Al:ZrO2 in the antipolar Pbca phase, 6.25 cation% Al, with compensating V_O on 1.56% of O sites (clamped to the polar phase's (111) plane at +1% biaxial strain, in its own lowest orientation, one quasi-random Zr30Al2O63 cell) was studied in DFT (PBEsol) (remark: not checked against measurements), where its energy difference from the polar Pca2_1 film, E − E_film(Pca2_1) equals 20.3 meV per formula unit. a Si dangling bond backed by two O and one Si near the SiO2/Si(001) interface (model 2) (0.9 Å into the amorphous SiO2 from interface 1, total charge +1, reaction: Si-H → bare Si + H in a nearby bond) was studied in r²SCAN + transition-state theory with a kT/h prefactor (remark: one path at one site in one model; the same calculation in HSE06 missed its lab check), where its common logarithm of the zero-point-corrected back-reaction rate in s⁻¹ at 125 °C equals 7.3 and its common logarithm of the zero-point-corrected back-reaction rate in s⁻¹ at 400 °C equals 9.8. An O atom (bonded to 2 In and 2 Zn; 3.89 Å from the defect) at an O vacancy holding two H (charge +2; as one H on metal and a hydroxyl; the missing O was bonded to 1 In and 3 Zn; nearest metals Zn at 2.0 Å, Zn at 2.3 Å, Zn at 2.4 Å, In at 2.4 Å and Zn at 3.2 Å) in amorphous InZnO_x (In/Zn = 1/3) was studied in r2SCAN meta-GGA (remark: such values missed their lab check; a learned potential made the glass), where its ¹⁷O quadrupolar coupling constant C_Q equals 3.69 MHz and its EFG asymmetry parameter η equals 0.49. In the lab, GaP (F-43m) shows a defect level below the conduction band of 0.204 eV (for Ge, donor) and a defect level above the valence band of 0.265 eV (for Ge, acceptor). In the lab, GaP (zincblende, F-43m) shows a defect level below the conduction band of 0.204 eV (for Ge, donor, Ga site). Ge on Ga's site in zinc-blende GaP in F-43m was studied in DD-RSH-CAM (remark: a lower state may be missing; a charge may not be stable; this method missed its lab check), where its E(+/0) - E_VBM equals 2.06 eV, its E_CBM - E(+/0) equals 0.25 eV, its E(0/−) - E_VBM equals 2.26 eV and its E_CBM - E(0/−) equals 0.05 eV. The reaction [C6H6N]* + Mo(C6H6)2 → [C6H6N]Mo(C6H6)* + C6H6 at a full inhibitor layer of aniline (bound by aniline → C6H6N* + ½ H2; 4.5 per nm²) on clean TiN(100) surface (1.78 nm² cell) was studied in optB88-vdW//r²SCAN+rVV10 (remark: not checked against measurements; a structure isn't fully relaxed; from a constrained structure, not a true saddle), where its transition-state energy referenced to the reactants at infinite separation equals 5.11 eV and its activation barrier from the adsorbed state equals 5.84 eV. The initial uptake of TiCl4 with no inhibitor on bare TiN(100) versus amorphous HfO2 with 6.7 OH per nm² (precursor at 10 Pa) was studied in transition-state theory on rev-vdW-DF2//r²SCAN+rVV10 (no better than guessing on published processes) (remark: this method missed its lab check on sticking probabilities; first steps on ideal surfaces, not a film's selectivity; one patch of a glass that a learned potential made; this approach missed its lab check on selectivity; uptake on HfO2 may be too high; uptake on TiN(100) may be too high), where its lg of the uptake rate on TiN(100) relative to that on HfO2, at 150 °C equals 0.0, its lg of the uptake rate on TiN(100) relative to that on HfO2, at 250 °C equals 0.0 and its lg of the uptake rate on TiN(100) relative to that on HfO2, at 350 °C equals 0.0. Within TASK, an undercoordinated C atom substituting for Si in the topmost layer and bonded only to three C near the boundary between SiO2 and the polar faces of 4H-SiC (model 4) (1.1 Å into the 4H-SiC from interface 1, the Si face, (0001), of 4H-SiC against SiO2) (remark: one site in one model; the same calculation in HSE06 failed its lab check) is found to have a position of the +1/0 charge transition level relative to the valence-band maximum of 4H-SiC of 1.17 eV. the Si(NH2)2F-NH2 + H3O⁺ acid hydrolysis reaction in water (Si–N cleavage, silicon nitride cluster model) (3 further explicit waters, etchant at 1 mol/L, associative path) was studied in ωB97M-V/SMD//B3LYP-D4 (remark: this method missed its lab check; ωB97M-V's Si-N barriers are far below those from measured etch rates), where its in vacuo electronic energy contribution to the free energy of activation at 25 °C equals 39.6 kJ/mol, its implicit solvation contribution to the free energy barrier at 25 °C equals 7.0 kJ/mol, its ΔZPVE term in ΔG‡ (25 °C) equals -9.9 kJ/mol, its thermal contribution to the activation enthalpy (excluding zero-point energy) at 25 °C equals -6.3 kJ/mol and its ΔG‡ − ΔH‡ at 25 °C (entropic term, −TΔS‡) equals 13.1 kJ/mol. Within harmonic transition-state theory on rev-vdW-DF2, dissociation of adsorbed CH3CH(CH3)NC(CH3)N into CH3CH(CH3)NCCH3* and N* on Al-terminated θ-CuAl2(001) (remark: this method missed its lab check on barriers) is found to have a base-10 logarithm of the forward reaction rate constant in s⁻¹ at 200 °C of 2.7, a base-10 logarithm of the forward reaction rate constant in s⁻¹ at 300 °C of 4.4, a base-10 logarithm of the forward reaction rate constant in s⁻¹ at 400 °C of 5.5 and a 300 °C reverse rate constant per site at unit coverages, log10(k/s⁻¹) of 5.1. Within LAK on r²SCAN geometries, an O atom (of a hydroxyl; neighbours In at 2.23 Å (which has 5 O), In at 2.28 Å (6 O), In at 2.52 Å (6 O); H at 0.974 Å; 0.97 Å from the defect) at interstitial H (charge +1; as a hydroxyl; nearest metals In at 2.4 Å, In at 2.6 Å, Ga at 2.9 Å, In at 3.0 Å and Ga at 3.1 Å) in amorphous InGaZnO4 (remark: such values missed their lab check; a learned potential made the glass) is found to have a ¹⁷O quadrupolar coupling constant C_Q of -6.51 MHz and an EFG asymmetry parameter η of 0.71. Within r²SCAN+rVV10, wurtzite GaN alloyed with Be at 8.33% of the metal sites and O at 8.33% of the non-metal sites (stress-free, one quasi-random Ga44Be4N44O4 cell, uniform polarization reversal through the layered hexagonal structure) is found to have an average anion displacement during polarization switching, measured against the cations of 1.271 Å and a path-averaged dynamical charge of the anion of -2.88 e. The etch step F2(g) → F (on a further Si and a further Si) + F (on the site's neighbour Si), with the surface's Si-Si parted (the first reaction of F2 near the C-Si back bond of (*Si)2(*SiF)CF; C in place of the reacting Si atom) on Si(100)-(2×1), with one F on each dimer atom (1.18 nm² cell) was studied in r²SCAN+rVV10, where its change Δp in the outward component of the cell's electric dipole moment from the starting surface to the activated complex equals -0.02 e Å, its Hirshfeld (stockholder) charge of the reacting silicon atom in the activated complex equals 0.07 e, its Hirshfeld (stockholder) charge of the reacting carbon atom in the activated complex equals -0.12 e and its outward dipole moment of the cell with the products adsorbed, relative to the unreacted surface equals 0.00 e Å.